Calculated properties

| Crystal | Symmetry | Case | Method | Result |
|---|---|---|---|---|
| niobium selenide (Nb2Se9) | P-1 | at 300 K | r2SCAN+rVV10 | median speed (heat carriers along the best direction) 1.6 km/s; median lifetime (heat carriers along the best direction) 13 ps |
| orthorhombic SnSe | Pnma | at 300 K | r2SCAN+rVV10 | median speed (heat carriers along the best direction) 1.2 km/s; median lifetime (heat carriers along the best direction) 8.9 ps |
| rubidium magnesium phosphide (RbMgP) | P4/nmm | at 300 K | r2SCAN+rVV10 | median speed (heat carriers along the worst direction) 1.5 km/s; median lifetime (heat carriers along the worst direction) 27 ps |
| gold tin fluoride (Au2SnF8) | P-1 | at 300 K | r2SCAN+rVV10 | median speed (heat carriers along the worst direction) 0.95 km/s; median lifetime (heat carriers along the worst direction) 5.9 ps |
| GeS2 | P42/nmc | at 600 K | r2SCAN+rVV10 | median speed (heat carriers along the worst direction) 1.5 km/s; median lifetime (heat carriers along the worst direction) 16 ps |
| manganese indium hafnium sulfide (MnInHfS3) | Cmcm | at 300 K | r2SCAN | median speed (heat carriers along the best direction) 1.5 km/s; median lifetime (heat carriers along the best direction) 1.6 ps |
| CaBiRuO6 | P-31c | at 600 K | r2SCAN | median speed (heat carriers along the worst direction) 1.5 km/s; median lifetime (heat carriers along the worst direction) 7.2 ps |
| Sr2MnAlO5 | Ima2 | at 300 K | r2SCAN+U | median speed (heat carriers along the best direction) 2.5 km/s; median lifetime (heat carriers along the best direction) 2.8 ps |
| PdTi2S6 | P-1 | at 300 K | r2SCAN+rVV10 | median speed (heat carriers along the best direction) 3.0 km/s; median lifetime (heat carriers along the best direction) 7.8 ps |
| molybdenum oxide (MoO3) | Pna2_1 | at 600 K | r2SCAN | median speed (heat carriers along the worst direction) 1.9 km/s; median lifetime (heat carriers along the worst direction) 1.0 ps |
| SrMnSeO6 | P312 | at 300 K | r2SCAN+U | median speed (heat carriers along the best direction) 2.4 km/s; median lifetime (heat carriers along the best direction) 10 ps |
| ZrTeS2 | P2_1/m | at 300 K | r2SCAN+rVV10 | median speed (heat carriers along the best direction) 2.1 km/s; median lifetime (heat carriers along the best direction) 21 ps |
| α-Hg2MoO4 | - | at 300 K | r2SCAN+rVV10 | median speed (heat carriers along the worst direction) 0.85 km/s; median lifetime (heat carriers along the worst direction) 16 ps |
| CaMn3O(PO4)3 | P2_1/m | at 600 K | r2SCAN+U | median speed (heat carriers along the best direction) 2.4 km/s; median lifetime (heat carriers along the best direction) 0.48 ps |
| hexagonal Ge2Sb2Te5 | - | at 300 K | r2SCAN+rVV10 | median speed (heat carriers along the best direction) 0.98 km/s; median lifetime (heat carriers along the best direction) 6.9 ps |
| CaCr2O4 | Pnma | at 300 K | r2SCAN+U | median speed (heat carriers along the best direction) 3.2 km/s; median lifetime (heat carriers along the best direction) 6.5 ps |
| RbSbO2 | C2/c | at 300 K | r2SCAN | median speed (heat carriers along the best direction) 2.0 km/s; median lifetime (heat carriers along the best direction) 4.7 ps |
| strontium copper chromium sulfide (SrCuCrS3) | Cmcm | at 300 K | r2SCAN | median speed (heat carriers along the best direction) 2.3 km/s; median lifetime (heat carriers along the best direction) 5.7 ps |
| zinc platinum iridium oxide (ZnPtIrO6) | P-31c | at 300 K | r2SCAN | median speed (heat carriers along the best direction) 2.1 km/s; median lifetime (heat carriers along the best direction) 9.2 ps |
| yttrium chloride (Y2Cl3) | C2/m | at 600 K | r2SCAN+rVV10 | median speed (heat carriers along the worst direction) 1.5 km/s; median lifetime (heat carriers along the worst direction) 7.1 ps |
| TlAs2O6 | P-31m | at 600 K | r2SCAN | median speed (heat carriers along the best direction) 2.1 km/s; median lifetime (heat carriers along the best direction) 1.6 ps |
| Fe(SeO4)F | C2/c | at 300 K | r2SCAN+U | median speed (heat carriers along the worst direction) 1.5 km/s; median lifetime (heat carriers along the worst direction) 3.7 ps |
| CoMnSeO6 | C2/c | at 600 K | r2SCAN+U | median speed (heat carriers along the worst direction) 2.4 km/s; median lifetime (heat carriers along the worst direction) 5.3 ps |
| yttrium indium selenide (YInSe3) | P3m1 | at 600 K | r2SCAN+rVV10 | median speed (heat carriers along the best direction) 1.5 km/s; median lifetime (heat carriers along the best direction) 9.2 ps |
| ZnInMoF6 | P312 | at 300 K | r2SCAN+U | median speed (heat carriers along the best direction) 1.3 km/s; median lifetime (heat carriers along the best direction) 1.0 ps |
| hafnium vanadium bromide (HfVBr6) | P-31m | at 600 K | r2SCAN+U+rVV10 | median speed (heat carriers along the best direction) 2.6 km/s; median lifetime (heat carriers along the best direction) 4.7 ps |
| Sr2ZnAs2 | Cmc21 | at 300 K | r2SCAN+rVV10 | median speed (heat carriers along the best direction) 1.9 km/s; median lifetime (heat carriers along the best direction) 7.6 ps |
| petedunnite (CaZnSi2O6) | C2/c | at 300 K | r2SCAN | median speed (heat carriers along the worst direction) 2.7 km/s; median lifetime (heat carriers along the worst direction) 6.7 ps |
| bismuth copper selenide (BiCuSe2) | Pnma | at 300 K | r2SCAN+rVV10 | median speed (heat carriers along the best direction) 1.1 km/s; median lifetime (heat carriers along the best direction) 26 ps |
| ZrSeS | P3m1 | at 300 K | r2SCAN+rVV10 | median speed (heat carriers along the worst direction) 1.7 km/s; median lifetime (heat carriers along the worst direction) 83 ps |
| cobalt platinum oxide (CoPt3O8) | R-3m | at 600 K | r2SCAN+rVV10 | median speed (heat carriers along the worst direction) 1.2 km/s; median lifetime (heat carriers along the worst direction) 32 ps |
| RhSeF | C2/m | at 300 K | r2SCAN+rVV10 | median speed (heat carriers along the best direction) 2.1 km/s; median lifetime (heat carriers along the best direction) 14 ps |